First-principles data

polar o-Hf0.5Zr0.5O2 with 3.12% of the cations replaced by Ba and 1.56% of the O sites left vacant as compensation, (111) film at -2% biaxial strain, one quasi-random Zr16Hf15BaO63 cell, single domain, axis 1 the long one and 3 along the polarization as counted from fluorite; r2SCAN+rVV10 (remark: not checked against measurements); elastic constant C11: 417 GPa; elastic constant C22: 374 GPa; elastic constant C33: 361 GPa; elastic constant C23: 122 GPa; elastic constant C13: 129 GPa; elastic constant C12: 166 GPa
Si(111), with one H on each top Si atom, etch step (*Si)3Si• + CH3Cl(g) → (*Si)3SiCl + CH3(g) (the dangling bond taking Cl from CH3Cl), 1.15 nm² cell; r2SCAN+rVV10 (remark: its k-points omit Γ, so the gap may be too wide); lowest unoccupied level of the slab (after the step, with any gaseous product gone, relative to vacuum): -3.83 eV
sphalerite-structure GaN:B (4.17 at.% of cations), stress-free, one quasi-random Ga46B2N48 cell; r2SCAN+rVV10 (remark: not checked against measurements); energy relative to the wurtzite phase: 10.8 meV per formula unit
thermal ALD of CoSi2 on Si-terminated CoSi2(111) using Co(CH2CHCH2)(CO)3 and then SiH2Cl2, doses: 10 Pa for 2 s then 100 Pa for 10 s, with 5 s purges; a mean-field microkinetic model on optB88-vdW//rev-vdW-DF2 (worse than guessing on published processes) (remark: this model missed its lab check; growth from the precursor alone may be false; the model has no sink for the precursor's carbon, so any that stays limits growth; saturation is unsure, as dense layers rebuild the surface; no growth of CoSi2, with solid C favoured; that may be false, as this functional puts deposition too far uphill; not yet steady); net Co growth per cycle (200 °C): 0.062 atoms/nm²; net Si growth per cycle (200 °C): 0.0096 atoms/nm²
Ir(111), with a quarter layer of O in fcc hollows (2×2), Cl atom (bonded to 2 Ir of the surface) of reacted SiMeCl3 (split into CH3Cl2Si (on Ir and O) and Cl (on Ir)), coverage 0.98 per nm²; PBEsol ΔSCF on r2SCAN+rVV10 geometries (remark: its lab check passed, but had no case like this; other products may be lower); core-level Cl 2p3/2 binding energy (from the Fermi level, calibrated to one measured line): 198.24 eV
oxygen interstitial defect in a-In-Zn-O, In/Zn = 1/5, at a site where it rests at charge 0 as a peroxide ion, with O bonded to Zn at 1.96 Å, Zn at 2.01 Å, Zn at 2.17 Å, and O bonded to Zn at 2.05 Å, In at 2.20 Å; DFT (r2SCAN) (remark: a learned potential made the glass; not checked against measurements, and a related check on crystals missed; the RPA puts such levels lower in energy; one site in one model); transition level below conduction band (0/-2): 0.48 eV
amorphous SiO2 with 1.4 free OH per nm², etch step (*O)3Si(OH) + HF(g) → (*O)3SiF + H2O(g) (HF replacing OH), at the Si that starts bonded to O at 1.62, O at 1.63, O at 1.65 and O at 1.66 Å, whose 1.62 Å bond breaks, 1.45 nm² cell; r2SCAN+rVV10 (remark: one patch of a glass that a learned potential made; one site of one small amorphous model; the surface is metastable, as it has a lower form; charges from the smooth valence density); Bader charge of the reacting Si atom at the transition state: 3.25 e; Bader charge of the reacting O atom at the transition state: -1.42 e; Bader charge of the reacting F atom at the transition state: -0.79 e; Bader charge of the reacting H atom at the transition state: 0.69 e
polar orthorhombic (Pca21) Hf0.5Zr0.5O2 with uncompensated vacancies on 1.56% of the O sites, (111) film at +2% biaxial strain, one quasi-random Hf16Zr16O63 cell, single domain, axis 1 the long one and 3 along the polarization as counted from fluorite; DFT (LDA) (remark: not checked against measurements); piezoelectric constant d33,f of a clamped film (along its normal): -0.81 pm/V